Simulation summary

r2SCAN+rVV10 gives the band of the O-H stretch of weakly hydrogen-bonded OH bonded to Hf and Si (mixed with the O-H stretch of hydrogen-bonded OH bonded to Si; one mode per cell) at the reacting site after the step O-HfCl3* + Me2NNH2 → O-HfCl2(NHNMe2)* + HCl (earlier: HfCl4 binds at O-H and loses Cl as HCl) on α-cristobalite SiO<sub>2</sub>(101) surface with 4.9 single silanol groups per nm² (A<sub>cell</sub> = 1.6 nm²) (remark: the product may have lower forms) an avg. bond length (stretching bonds) of 0.971 Å, a longitudinal Cartesian force constant between the bonded atoms of 45.4 eV/Å², a fraction of the band's vibrational character from the assigned motion of 71 % and a H···O hydrogen bond distance of 2.46 Å.

rev-vdW-DF2 predicts that the band of the N-H stretch of hydrogen-bonded NH2 bonded to Hf and Si (the lower in wavenumber of 2 such; one mode per cell) at the reacting site before the step N-H* + N-Hf(NH2)3* → (N)2Hf(NH2)2* + NH3 (earlier: HfCl4 binds at N-H and loses Cl as HCl, then NH3 replaces the grafted group's Cl with NH2, releasing HCl (three times)) on β-Si<sub>3</sub>N<sub>4</sub>(0001) surface terminated with 6.0 NH<sub>2</sub> and 6.0 NH per nm² (A<sub>cell</sub> = 1.5 nm²) has an avg. bond length (stretching bonds) of 1.041 Å.

r2SCAN+rVV10 gives the band of the C-C stretch of CH3 bonded to C (2 modes per cell) at the reacting site after the step O-H* + GaEt3 → O-GaEt2* + C2H6 on hydroxylated m-HfO<sub>2</sub>(-111) with 2.3 terminal and 2.3 bridging OH groups per nm² (A<sub>cell</sub> = 1.3 nm²) (remark: the product may have lower forms) an avg. bond length (stretching bonds) of 1.530 Å, a longitudinal Cartesian force constant between the bonded atoms of 17.9 eV/Å² and a fraction of the band's vibrational character from the assigned motion of 75 %.

r2SCAN+rVV10 gives the band of the antisymmetric Si-C stretch of C bonded to four Si (mixed with the rock of SiH3 bonded to C; one mode per cell) at the reacting site after the step SiH4(g) → SiH3* + H* (at the two atoms of one dimer (bare Si and bare C)) on pristine Si(001)(2×1) (A<sub>cell</sub> = 2.4 nm²) (remark: the structure has an imaginary mode, so may not be a minimum; the product may have lower forms) an avg. bond length (stretching bonds) of 1.947 Å, a longitudinal Cartesian force constant between the bonded atoms of 7.9 eV/Å² and a fraction of the band's vibrational character from the assigned motion of 46 %.

rev-vdW-DF2 gives the band of the Si-O stretch of O bonded to three La and Si (mixed with the symmetric N-C stretch of CH3 bonded to N; the higher in wavenumber of 2 such; one mode per cell) at the reacting site after the step SiMe3(NMe2) → SiMe3* + NMe2* on bare hexagonal La<sub>2</sub>O<sub>3</sub>(0001) (A<sub>cell</sub> = 1.2 nm²) (remark: the product may have lower forms) an avg. bond length (stretching bonds) of 1.672 Å.

r2SCAN+rVV10 gives the band of the symmetric N-C stretch of CH3 bonded to N (one mode per cell) at the reacting site before the step NMe2* → NMe* + CH3* (earlier: NMe2 is adsorbed alone) on pristine Ru(0001) (A<sub>cell</sub> = 1.0 nm²) an avg. bond length (stretching bonds) of 1.464 Å and a longitudinal Cartesian force constant between the bonded atoms of 18.3 eV/Å².

PBEsol predicts that the band of the Ga-O stretch of OH bonded to Ga and In (one mode per cell) at the reacting site before the step O-GaMe2* + H2O → O-GaMe(OH)* + CH4 (earlier: GaMe3 binds at O-H and loses Me as CH4) on a-InGaZnO<sub>4</sub> surface at a coverage of 6.9 OH/nm² (A<sub>cell</sub> = 1.2 nm²) (remark: one small patch, and a learned potential made the glass) has an avg. bond length (stretching bonds) of 1.899 Å.